{"formula": "NiAs-type TiSb", "sg": "P63/mmc", "case": "(11-24) surface", "xc": "DFT-r2SCAN", "surface energy [J/m²]": 1.19}
{"formula": "defect chalcopyrite CdAl2Te4", "xc": "r2SCAN+rVV10", "density [g/cm³]": 4.97, "energy above competing phases [meV/atom]": -26, "cohesive energy [eV/atom]": 3.25, "observed": "density 5.1 g/cm³ (defect chalcopyrite (uncertain))"}